First-principles data

TM gives Ba2AuCuAs2 (space group P-6m2) a density of electronic states g(E) within roughly 0.4 eV on either side of the Fermi level of 0.197 states/eV per atom.

HSE06 predicts that the (101) InAg₂ surface (space group I4₁/amd, #141) (film thickness 8.2 Å) has a calculated band gap Eg of 0.0 eV.

OFR2 predicts that Ir₂NbTiCa (space group I4̄m2, #119) has a density of electronic states g(E) within roughly 0.4 eV on either side of the Fermi level of 0.640 states/eV per atom.

PBEsol gives Fe substituting for Co in CoPt3 (space group I4/mmm) (1 in 8) an energy of substitution of -0.4 eV.

PBEsol predicts that F substituting for O (F_O) in RuLa₂SrO₆ (space group R3̄, #148) (1 of 24 replaced) has a net magnetic moment of the simulation cell (spin only) of 7 μB and a maximum atom-resolved spin moment of 1.153 μB.

r2SCAN gives SnIn₅Sb₂AsTe (space group P1, #1) a heat of formation of -0.3 eV/atom.

r2SCAN predicts that the (100) Hg₄CdSSe₄ surface (space group Imm2, #44) (film thickness 8.6 Å) has an E_vac − E_VBM of 5.6 eV.

HSE06 gives In₂ZnLa₃ (space group P4/mmm, #123) a calculated band gap Eg of 0.0 eV.

RS-DDH predicts that neutral interstitial O (Oᵢ) in Al₈As₇Sb (space group Cm, #8) (supercell size: 48 atoms) has a calculated maximum gap around the Fermi energy of 1.788 eV and a calculated energy of the lowest unoccupied state relative to the highest occupied state of 1.788 eV.

PBEsol gives a neutral vacancy on the Au sublattice (V_Au) in ZnAuLa₂Si₂ (space group P6̄m2, #187) (relative to the pure elements, supercell of 24 atoms) a formation energy E_f of 2.1 eV.

r2SCAN gives the (100) surface of CaRuAsF (space group P4/nmm) (4.0 Å film) an E_vac − E_VBM of 4.2 eV.

HSE06 predicts that the (001) InBa₄O surface (space group I4₁/a, #88) (film thickness 4.5 Å) (remark: doubtful: it includes the strain energy of another functional's geometry) has a specific surface energy of 0.3 J m⁻².

PBEsol gives the (100) Al₅Ag₄ surface (space group I4/mmm, #139) (film thickness 17.1 Å) a WF of 4.2 eV.

PBEsol gives the (110) surface of HfZrAuAg (space group P4mm) (12.2 Å film) a WF of 4.3 eV.

r2SCAN predicts that the (100) Ga₂In₃P₅ surface (space group Imm2, #44) (film thickness 8.0 Å) has a specific surface energy of 0.7 J m⁻².

PET-OMat-S (machine-learned potential) predicts that Zr3Ti2N5 (space group I4/mmm) has a heat of formation of -1.7 eV/atom.

PET-OMAD-S (machine-learned potential) gives Li substituting for Sn in SnTiNb2S8 (space group C2) (1 in 4) (remark: doubtful: it includes the strain energy of another functional's geometry) an energy of substitution of -1.1 eV.

OFR2 gives the (112̄0) Al₂Ga₂BAs₅ surface (space group R3m, #160) (film thickness 7.8 Å) a calculated band gap Eg of 1.1 eV.

PBEsol gives Pb substituting for Pt (Pb_Pt) in NiPtCa₂N (space group P4/mmm, #123) (1 of 6 replaced) an energy of substitution of 0.9 eV.

HSE06 gives Cl substituting for Te (site 2 of 2) in Ta2MoSe4Te2 (space group P3m1) (1 in 8) (remark: doubtful: it includes the strain energy of another functional's geometry) an energy of substitution of -0.4 eV.

N12 gives Bi substituting for Cu (Bi_Cu) in CuSr₂O₃ (space group Immm, #71) (1 of 5 replaced) (remark: doubtful: the average over energy may be far from the value at the Fermi level itself, and can even change the other way) a density of electronic states g(E) within roughly 0.4 eV on either side of the Fermi level of 0.161 states/eV per atom.

PBEsol gives an isolated sheet of SnAc₂At₂ an electron affinity (EA) of 4.0 eV.

HISS gives the (100) Al₃Y₂Si₂ surface (space group C2/m, #12) (film thickness 14.9 Å) a WF of 3.7 eV.

PET-OMAD-S (machine-learned potential) predicts that the (100) ZnCd₄Te₅ surface (space group I4̄, #82) (film thickness 10.1 Å) has a specific surface energy of 0.5 J m⁻².